Q: What does r²SCAN+D3(BJ) give for ordered Al0.5In0.5Se2 (C2/m)?
A: The electron effective mass is 0.72 m_0.

Q: What does AM05 give for AlInGa4PAs5 (Pmm2)?
A: The electron effective mass is 0.05 m_0.

Task: estimate the DFT-PBEsol result for Sr2YAgF8 (I4/mmm).
Answer: electron effective mass 0.60 m_0

Q: What does DFT-PBEsol give for ilmenite-type calcium metaplumbate?
A: The electron effective mass is 0.35 m_0.

Task: estimate the DFT (r2SCAN) result for ZnInAlS4 (I-4).
Answer: electron effective mass 0.28 m_0

Task: estimate the DFT (r2SCAN) result for Mg2ZnCdO4 (I-4).
Answer: electron effective mass 0.29 m_0

Q: What does hybrid DFT (HSE06) give for Ge2NiF6 (P-3)?
A: The electron effective mass is 1.97 m_0.

Q: What does rVV10 give for Hf2Zr2S3Se5 (P3m1)?
A: The electron effective mass is 0.50 m_0.

Q: What does rVV10 give for ordered W0.25Mo0.75S2 (P-6m2)?
A: The electron effective mass is 0.68 m_0.

Task: estimate the vdW-DF2 result for Si3H12GaN (R3m).
Answer: electron effective mass 1.06 m_0

Q: What does DFT-PBEsol give for CaAg2S2 (P-3m1)?
A: The electron effective mass is 0.15 m_0.

Task: estimate the DFT-PBEsol result for Hf2TiSiC4 (P3m1).
Answer: electron effective mass 0.50 m_0

Task: estimate the rVV10 result for GeSn2S6 (R-3).
Answer: electron effective mass 0.39 m_0

Task: estimate the r²SCAN+D3(BJ)-ATM result for SiGe3N4O2 (P1).
Answer: electron effective mass 0.37 m_0

Q: What does DFT (LDA) give for BaTiN2 (P4/nmm) (remark: doubtful)?
A: The electron effective mass is 0.19 m_0.

Task: estimate the DFT (LDA) result for AlInS2Se (Cc).
Answer: electron effective mass 0.26 m_0